Calculated properties

With G0W0@ωB97X-D3(BJ)//ωB97X-D3(BJ), we obtain for gaseous Zr(OEt) (name: ethoxozirconium) (remark: not checked against measurements) an EB of occupied level 13 (numbered from the HOMO, degenerate levels grouped) of 37.8 eV.
With DFT (r2SCAN), we obtain for N diffusion along the Σ9 (114)[1-10] STGB in bcc Mo (remark: this method missed its lab check) an excess energy of N on a substitutional site over the most favorable N configuration there of 1.60 eV and an E(N_i) − E(most stable N state there) of 0.00 eV.